SnHfO4 (space group Cmmm), under biaxial strain of -0.5% in the (001) plane by GW (G₀W₀@PBE) → calculated bandgap energy 3.97 eV
SrAu4P2 (space group R-3m) by DFT-PBE → cell volume per atom 20.4 Å3/atom
NiSi3P4 (space group I-42m), P = 4 GPa by WC → calculated E_g^dir 0.497 eV
MgCdNF (space group P3m1), at 6 GPa by DFT (LDA) → lowest ω_opt(Γ) (< 0 if imaginary) 63.59 cm⁻¹
PtS (space group P4_2/mmc), under biaxial strain of -1% in the (001) plane by GW (G₀W₀@PBE) → calculated E_g^dir 1.038 eV [lab value: unstrained PtS (P42/mmc): optical gap = 0.8 eV (298 K)]
orthorhombic GeS (space group Pnma) by DFT-PBEsol (remark: doubtful: it includes the strain energy of another functional's geometry) → ΔE relative to the B1 phase -21.15 meV/atom
Zn3Sc2Sb4 (space group P-43m), P = 1 GPa by DFT-PBEsol → unit-cell parameter a 6.301 Å, calculated density 5.132 g/cm^3, mean NN distance 2.720 Å, mean bond length between the Zn site and its 4 nearest neighbours 2.723 Å
WTaS4, nanosheet, +4.5% in-plane biaxial strain by DFT-PBE (remark: without LO-TO splitting) → maximum zone-center phonon frequency (no LO-TO splitting) 388 cm⁻¹
β-NiZn (space group Pm-3m), -3.6% uniaxial strain along [001] by MACE-MPA-0 (machine-learned potential) → lowest ω_opt(Γ) (< 0 if imaginary) 206.7 cm⁻¹
cubic RuBaO3 by DFT (LDA) (remark: doubtful) → bulk modulus B_0 203 GPa
MoTiS3Te (space group P3m1) by r²SCAN+rVV10 → calculated bandgap energy 0.00 eV
Mn2HfSnO6 (space group R3) by LDA+U → net spin moment 0.00 Bohr magnetons per atom
SnFeGe (space group Ima2), spins alternating (001) planes by DFT-PBEsol → cell volume per atom 16.1 Å3/atom
TlGaSSe, sheet by PET-MAD-S 1.6 (machine-learned potential) → average in-plane Young's modulus of the sheet 50.95 N/m
Ge3N4 (space group P31c), at 16 GPa by DFT-PBEsol → volumetric change -7.911 %
GaZn (space group P-6m2), on the lattice of CdZn by r²SCAN+D3(BJ) → electronic DOS in a window of about ±0.2 eV centered on the Fermi energy 0.345 states/eV per atom
Sn3P4 (space group P6_3/m) by DFT-PBE → calculated density 3.765 g/cm^3, mean NN distance 2.545 Å, unit-cell parameter a 10.88 Å, cell parameter along the c axis 4.130 Å, mean bond length between the P site and its 3 nearest neighbours 2.562 Å
ordered Ga0.5Al1.5O3 (space group R3) by DFT-PBEsol → ΔE_f -2.81 eV per atom
InTe, nanosheet by DFT-PBE → E_vac − E_VBM 5.43 eV
GaTe, nanosheet by DFT (r2SCAN) (remark: doubtful) → lowest ω_opt(Γ) (< 0 if imaginary) 47.03 cm⁻¹
YCl3 (space group P6_3/m), -2.4% [0001] uniaxial strain, lateral dimensions fixed by DFT-PBEsol (remark: doubtful) → harmonic mean of the directional hole effective masses 1.122 mₑ
GaCuS2 (space group P3m1), under biaxial strain of -2% in the (10-10) plane by DFT (LDA) → mean Fermi speed 2.328 10⁵ m/s
H2O (space group C2221) by DFT (r2SCAN) → calculated E_g^dir 6.008 eV [lab value: H2O (ice, P63/mmc): optical gap = 7.4 eV (ultraviolet absorption edge)]
ReNbS4 (space group R3m), P = 1.5 GPa by PBE+D3(BJ) → unit-cell parameter a 3.238 Å, cell parameter along the c axis 33.48 Å, calculated density 6.676 g/cm^3, mean NN distance 2.419 Å